DFT results

WSi2, slab cut parallel to the (001) plane, t ≈ 12 Å, outermost Si atoms replaced with Ge; PBE+SOC; work function: 4.5 eV
ordered Ge0.375Si0.625 (Cmm2), neutral missing germanium atom (next to 1 Ge and 3 Si), 32-atom simulation cell, Ge-rich chemical potentials; PET-OMat-S (machine-learned potential); E_form: 3.2 eV
YAu4Ag (F-43m), Cd substituting for Au, 1 in 16; DFT-LDA; D(E) averaged from about 0.4 eV below to about 0.4 eV above EF: 0.468 states/eV per atom
CsCl-type PdCu; GGA-PBEsol (remark: doubtful); D(E) averaged from about 0.2 eV below to about 0.2 eV above EF: 0.705 states/eV per atom